Calculated properties

| Formula | Symmetry | Functional | Number of 3p electrons per potassium atom in filled states | Centroid of the occupied K 3p PDOS (E_VBM = 0) [eV] | Number of 5s electrons per antimony atom in filled states | Centroid of the occupied Sb 5s PDOS (E_VBM = 0) [eV] | Number of 5p electrons per antimony atom in filled states | Centroid of the occupied Sb 5p PDOS (E_VBM = 0) [eV] |
|---|---|---|---|---|---|---|---|---|
| monoclinic K3Sb2(NO3)2F7 | C2/m | r2SCAN | 6.0 | -11.09 | 1.6 | -5.56 | 1.2 | -3.90 |